Computed values

MgIrB (space group P-6m2) by DFT-r2SCAN => luminous transmittance T_lum for a 10 nm thin film 59 %
Y2CrIr3 (space group R-3m) by DFT-r2SCAN (remark: With all its spins parallel, the crystal lies 25 meV per spin above this order in r2SCAN, which is far less than in the model. So its spins don't follow the model, and none of these values can be relied on) => Neel temperature 205 K, magnetic ordering temperature in the mean-field approximation 321 K, spin wave (SW) bandwidth WSW 91 meV
amorphous Ga0.5Ge0.5O1.5N0.17 on 4H-SiC by r2SCAN with hybrid band edges (remark: a learned potential made the glass; this method failed a lab check: barrier for electrons) => electron tunneling barrier -0.643 eV
orthorhombic Sr3Au2Al9 (space group Immm, no. 71) by DFT-r2SCAN => electric field gradient Vzz at Au 8.41 ×10²¹ V/m², Au-site field-gradient asymmetry parameter 0.83, absolute value of eQV_zz/h at the gold nucleus 111 MHz, position of the highest-frequency peak in the gold NQR spectrum 61.7 MHz